Simulation summary

## zinc-blende gallium(III) arsenide, As-site S neighboring Ga-site Cu, charge -1, atom: As with 1 Cu at 2.37 Å and 3 Ga at 2.42 to 2.43 Å, 2.4 Å from the defect
PBEsol ΔSCF on r2SCAN geometries results
remark: such values missed their lab check; one k-point can split like atoms by about 0.3 eV
core-level As 3d binding-energy shift (relative to the perfect crystal): -0.62 eV

## Al2O3-covered, arsenic-terminated GaAs(001), As atom (bonded to 1 Al at 2.41 Å, 2 Ga at 2.51 to 2.52 Å and 1 As at 2.51 Å; 2.5 Å from the defect's centre; 1.1 Å into the GaAs from the interface) at an As dangling bond (backed by two Ga) (charge +1; 0.8 Å into the GaAs from the interface) in a stack
HSE06 ΔSCF results
remark: atoms' shifts narrowly missed their lab check; one small model of the interface
core-level As 3d binding-energy shift (relative to the mean line inside the GaAs without the defect): 0.75 eV

## CuAu-I ordered InGaAs2 [#115], Ga-site Zn neighboring In-site Si, In and Ga in alternate (001) planes (the real alloy is mostly random), charge 0, atom: As with 1 Si at 2.39 Å, 1 Ga at 2.52 Å, 1 Zn at 2.54 Å and 1 In at 2.65 Å, 2.4 Å from the defect
HSE06 ΔSCF on r2SCAN geometries results
remark: such values missed their lab check; one k-point can split like atoms by about 0.3 eV
core-level As 3d binding-energy shift (relative to the perfect crystal): 0.17 eV